Calculated properties

| crystal | case | theory | remark | result |
|---|---|---|---|---|
| Cu(111) (clean surface) | I atom (bonded to 3 Cu of the surface; one of 3 alike) of reacted SiI4 (split into ISi (on Cu) and 3 × I (on Cu)), areal coverage of 1.14 per square nanometer | r2SCAN ΔSCF on r2SCAN+rVV10 geometries | not checked against measurements; other products may be lower | I 3d5/2 CLS vs. Si-bonded I in gas-phase SiI4 (WF of the adsorbate-free surface added) -2.34 eV; initial-state contribution to the I 3d5/2 core-level shift relative to I bonded to Si in gas-phase SiI4, with the work function of the adsorbate-free surface added 0.25 eV; I 3d5/2 BE shift due to final-state effects, referenced to I bound to Si in SiI4 vapor (WF of the adsorbate-free surface added to the BE) -2.59 eV |
| α-cristobalite SiO2(101) surface with 4.9 single silanol groups per nm² | I atom (bonded to Zr; one of 4 alike) of intact adsorbed ZrI4, areal coverage of 0.61 per square nanometer | HSE06 ΔSCF on r2SCAN+rVV10 geometries | not checked against measurements | I 3d5/2 core-level shift (CLS) from the line of I bound to Zr in gas-phase ZrI4 -1.11 eV |